At the PBEsol level, a Ca atom occupying a Fe lattice site (Ca_Fe) (next to 4 Al and 4 Fe) in D03-ordered AlFe3 (site fraction 1/24) shows a substitution energy E_sub of 3.29 eV.

According to PBEsol, an Al atom occupying a Hg lattice site (Al_Hg) in HgCdMgTe3 [Cm, No. 8] (site fraction 1/6) (remark: doubtful) has a substitution energy E_sub of 0.08 eV.

According to r2SCAN-L, Bi substituting for Pb (site 3 of 5) in Pb5SnS2Te4 [Pm] (1 in 10) (remark: doubtful: it includes the strain energy of another functional's geometry) has a substitution energy E_sub of 1.24 eV.

According to r2SCAN, an Al atom occupying a Nb lattice site (Al_Nb) in ζ-Nb2O5 (site fraction 1/8) has a substitution energy E_sub of 4.49 eV.

At the SOGGA level, an In atom occupying a Cd lattice site (In_Cd) (site 2 of 5) in ordered Cd0.875Zn0.125S [Amm2, No. 38] (site fraction 1/14) (remark: doubtful: it includes the strain energy of another functional's geometry) shows a substitution energy E_sub of 0.79 eV.

According to rVV10, an Al atom occupying a Hf lattice site (Al_Hf) in 1T-HfTe2 (site fraction 1/9) has a substitution energy E_sub of 1.78 eV.

According to HSE06, a Pb atom occupying an In lattice site (Pb_In) in TlSe-type In0.5Ga0.5Te (site fraction 1/8) has a substitution energy E_sub of 0.39 eV.

According to HSE06, K substituting for Ba (5-fold site) in Ba5Al6 [P-6m2] (1 in 15) has a substitution energy E_sub of 0.99 eV.

According to r2SCAN+rVV10, a Rh atom occupying a Pt lattice site (Rh_Pt) in PtSe2 [R-3m, No. 166] (site fraction 1/8) has a substitution energy E_sub of -0.15 eV.

At the SOGGA level, a Ge atom occupying an As lattice site (Ge_As) (next to 3 Al and 1 In) in Al3In4As7 [Imm2, No. 44] (site fraction 1/14) shows a substitution energy E_sub of 1.45 eV.

At the BEEF-vdW level, an Au atom occupying a Mn lattice site (Au_Mn) in Al6Mn [Cmcm, No. 63] (site fraction 1/4) (remark: doubtful: it includes the strain energy of another functional's geometry) shows a substitution energy E_sub of 1.39 eV.

At the r2SCAN+D3(BJ) level, a Pt atom occupying a Zr lattice site (Pt_Zr) in t-ZrO2 (site fraction 1/16) shows a substitution energy E_sub of 10.68 eV.